wurtzite AlN, germanium–hydrogen complex (Ge_Al–Hᵢ), charge 0, atom: Al with 1 H at 1.80 Å and 4 N at 1.90 to 1.95 Å, 1.8 Å from the defect by PBEsol ΔSCF on r²SCAN geometries (remark: such values missed their lab check, which had only other elements) => core-level Al 2p binding-energy shift (relative to the perfect crystal) -0.05 eV
otherwise H-terminated Si(001)-(2×1), reaction GeH2* → Ge* + H2(g) (elimination from an adsorbed fragment; the group's H leaves with one of its own H atoms) bridging neighbouring atoms of two dimers in one row (Si and Si), surface supercell of 2.36 nm² by ωB97M-V//r²SCAN+rVV10 (remark: not checked against measurements) => activation barrier 1.80 eV, reverse barrier (from the adsorbed products) 1.02 eV
the reaction SiBrI3* → SiI3* + Br* on Si-terminated tetragonal MoSi2(112) by RPBE//rev-vdW-DF2 (remark: not checked against measurements) => reaction energy (each species adsorbed separately) -1.60 eV
InClI⁺ + I + 2e⁻ channel in electron ionization of gaseous InClI₂ by r²SCAN-D4//ωB97X-D3(BJ) (remark: not checked against measurements) => thermochemical threshold energy at 0 K 10.35 eV
an isolated pair of neutral N and As atoms, lowest electronic state found, spin-unrestricted by scalar-relativistic r²SCAN => expectation value of S² (0.125 Å apart) 2.00, expectation value of S² (0.15 Å apart) 2.00, expectation value of S² (0.2 Å apart) 2.00, expectation value of S² (0.25 Å apart) 2.00, expectation value of S² (0.3 Å apart) 2.01, expectation value of S² (0.35 Å apart) 0.00
a-Al₂SiO₅, reaction Si-O + HF → Si-F + H-O of one molecule with one Si-O bond, at one 1.61 Å bond picked for a low product, with the attacked Si bonded to 4 O, and the leaving O to 1 Si and 1 Al at an angle of 155° to the bond, before the molecule comes by r²SCAN+rVV10 (remark: a learned potential made the glass) => Bader charge of the attacked Si 3.25 e, Bader charge of the leaving O -1.64 e
cyclo[C(CHCH₃)CHCHCHCH]* → cyclo[C(CCH₃)CHCHCHCH]* + H* on Al/Ni-terminated NiAl(110) by rev-vdW-DF2 (remark: not checked against measurements) => reaction energy (each species adsorbed separately) 0.55 eV
the gas-phase dissociative electron attachment e⁻ + Ta(NEt)Cl3 → TaCl3 + NEt⁻ by r²SCAN-D4//ωB97X-D3(BJ) (remark: not checked against measurements; a ground state's spin is unsure) => thermochemical threshold energy at 0 K 5.75 eV
p(2×2)-O/Ir(111) (0.25 ML, fcc hollow), C atom (bonded to 3 H and N; one of 6 alike) of intact adsorbed SiH(NMe2)3, adsorption density 0.98 nm⁻² by PBEsol ΔSCF on r²SCAN+rVV10 geometries (remark: its lab check passed, but had no case like this; at best metastable, as a reacted form is lower) => core-level C 1s binding energy (from the Fermi level, calibrated to one measured line) 285.14 eV
surface reaction CHCHCHCCH(a) → CHCHCCH(a) + CH(a) on NiSi(010) terminated by both Ni and Si atoms (cell with b < a < c) by optB88-vdW//rev-vdW-DF2 (remark: the same calculation in rev-vdW-DF2 missed its lab check) => activation barrier from the adsorbed reactant 1.37 eV
isolated neutral Be–Lu diatomic system, lowest state found, classical two-body scattering using the repulsive portion of V(R), COM collision energy by scalar-relativistic CCSD(T) (remark: not checked against measurements; less sure, as one determinant describes the pair poorly) => momentum-transfer cross section (at 100 eV) 2.39 Å², momentum-transfer cross section (at 300 eV) 1.30 Å², momentum-transfer cross section (at 1000 eV) 0.603 Å², momentum-transfer cross section (at 3000 eV) 0.266 Å²
gas-phase EI fragmentation pathway Ta(NH₂)₄ + e⁻ → [Ta(NH₂)₃]⁺ + NH₂ + 2e⁻ by ωB97M-V//ωB97X-D3(BJ) (remark: not checked against measurements) => thermochemical threshold energy at 0 K 9.61 eV